Calculated properties

We ran TASK on PbHfSi2O8 (Imm2) and found that its electron effective mass is 0.35 m_e.
We ran optB88-vdW on NbSnS4 (P2/m) and found that its theoretical band gap is 0.00 eV.